[r2SCAN+rVV10] C14H15BrN2O [P-1, no. 2]: magnitude of the Br quadrupole coupling constant = 590 MHz, highest-frequency Br NQR line = 295 MHz
[r2SCAN] In2S3 [R-3c, no. 167]: magnitude of the S quadrupole coupling constant = 9.16 MHz, highest-frequency S NQR line = 4.91 MHz
[r2SCAN] NiPSb [P213, no. 198]: magnitude of the Sb quadrupole coupling constant = 129 MHz, highest-frequency Sb NQR line = 38.8 MHz, P-site Vzz = 1.98 ×10²¹ V/m², asymmetry parameter η of the P EFG tensor = 0.00
[r2SCAN] Ag4Ba2Ga3Mg [P-4m2, no. 115]: magnitude of the Mg quadrupole coupling constant = 4.33 MHz, highest-frequency Mg NQR line = 1.30 MHz
[r2SCAN] rhombohedral IKO3 [R3m, no. 160]: magnitude of the I quadrupole coupling constant = 877 MHz, highest-frequency I NQR line = 263 MHz, O-site Vzz = 13.9 ×10²¹ V/m², asymmetry parameter η of the O EFG tensor = 0.07, magnitude of the O quadrupole coupling constant = 8.57 MHz, highest-frequency O NQR line = 2.57 MHz
[r2SCAN] CaHf2Ir3 [P4/mmm, no. 123]: magnitude of the Hf quadrupole coupling constant = 43.9 MHz, highest-frequency Hf NQR line = 9.42 MHz
[r2SCAN] LaPt2ScSi2 [P-3m1, no. 164]: magnitude of the Sc quadrupole coupling constant = 12.3 MHz, highest-frequency Sc NQR line = 2.64 MHz, Si-site Vzz = 3.63 ×10²¹ V/m², asymmetry parameter η of the Si EFG tensor = 0.00
[r2SCAN] hexagonal Co3N: magnitude of the N quadrupole coupling constant = 0.208 MHz, highest-frequency N NQR line = 0.156 MHz
[r2SCAN] TiNbAl [Pnma]: magnitude of the Nb quadrupole coupling constant = 12.2 MHz, highest-frequency Nb NQR line = 2.01 MHz, Al-site Vzz = 1.51 ×10²¹ V/m², asymmetry parameter η of the Al EFG tensor = 0.58, magnitude of the Al quadrupole coupling constant = 5.34 MHz, highest-frequency Al NQR line = 1.51 MHz
[r2SCAN] CoMn2Se4 [C2/m, no. 12]: magnitude of the Mn quadrupole coupling constant = 5.55 MHz, highest-frequency Mn NQR line = 1.66 MHz
[r2SCAN] AsSSc4Te2 [P2/m, no. 10]: magnitude of the S quadrupole coupling constant = 1.32 MHz, highest-frequency S NQR line = 0.722 MHz
[r2SCAN] Sc3Ni2IrAl3 [P-62m]: magnitude of the Ni quadrupole coupling constant = 10.9 MHz, highest-frequency Ni NQR line = 5.47 MHz, Al-site Vzz = 1.30 ×10²¹ V/m², asymmetry parameter η of the Al EFG tensor = 0.00, magnitude of the Al quadrupole coupling constant = 4.61 MHz, highest-frequency Al NQR line = 1.38 MHz
[r2SCAN] In3MnPd4 [P4/mmm, no. 123]: magnitude of the Pd quadrupole coupling constant = 10.8 MHz, highest-frequency Pd NQR line = 3.00 MHz
[r2SCAN] Ni3Al [P63/mmc]: magnitude of the Al quadrupole coupling constant = 1.05 MHz, highest-frequency Al NQR line = 0.307 MHz
[r2SCAN] Ga4PdRh3Sr2 [P-4m2, no. 115]: magnitude of the Pd quadrupole coupling constant = 153 MHz, highest-frequency Pd NQR line = 46.0 MHz
[r2SCAN] As2CsRu2 [I4/mmm, no. 139]: magnitude of the Ru quadrupole coupling constant = 39.7 MHz, highest-frequency Ru NQR line = 11.9 MHz, As-site Vzz = -5.07 ×10²¹ V/m², asymmetry parameter η of the As EFG tensor = 0.00, magnitude of the As quadrupole coupling constant = 38.2 MHz, highest-frequency As NQR line = 19.1 MHz
[r2SCAN] CuLaP2 [P4/nmm, no. 129]: magnitude of the Cu quadrupole coupling constant = 4.61 MHz, highest-frequency Cu NQR line = 2.31 MHz
[r2SCAN+rVV10] Sr2CaRh [Cmcm]: magnitude of the Ca quadrupole coupling constant = 2.19 MHz, highest-frequency Ca NQR line = 0.462 MHz, Rh-site Vzz = -1.53 ×10²¹ V/m², asymmetry parameter η of the Rh EFG tensor = 0.26
[r2SCAN] GaGe2Sr [P-3m1, no. 164]: magnitude of the Ga quadrupole coupling constant = 13.8 MHz, highest-frequency Ga NQR line = 6.88 MHz
[r2SCAN] InMgPd4 [Cmmm, no. 65]: magnitude of the In quadrupole coupling constant = 10.8 MHz, highest-frequency In NQR line = 1.75 MHz
[r2SCAN] Ba2CaF12Zn3 [R-3m, no. 166]: magnitude of the Ca quadrupole coupling constant = 4.21 MHz, highest-frequency Ca NQR line = 0.902 MHz, Zn-site Vzz = 4.09 ×10²¹ V/m², asymmetry parameter η of the Zn EFG tensor = 0.17, magnitude of the Zn quadrupole coupling constant = 12.1 MHz, highest-frequency Zn NQR line = 3.60 MHz
[r2SCAN] BMg2Rh4Zn2 [I4/mmm, no. 139]: magnitude of the B quadrupole coupling constant = 1.70 MHz, highest-frequency B NQR line = 0.849 MHz
[r2SCAN+rVV10] Tl3BiI4Br2 [C2]: magnitude of the Br quadrupole coupling constant = 123 MHz, highest-frequency Br NQR line = 63.9 MHz
[r2SCAN] K2O4RbTc [I-42m, no. 121]: magnitude of the K quadrupole coupling constant = 2.92 MHz, highest-frequency K NQR line = 1.46 MHz, Tc-site Vzz = 6.10 ×10²¹ V/m², asymmetry parameter η of the Tc EFG tensor = 0.00, magnitude of the Tc quadrupole coupling constant = 19.0 MHz, highest-frequency Tc NQR line = 3.17 MHz